Simulation summary

Task: estimate the r2SCAN result for Sr2MoO5 in C2/m, No. 12.
Answer: hole mass (along b) 1.4 m_e, hole mass (at 13° from a) 25 m_e and hole mass (at 13° from the normal to the ab plane) 46 m_e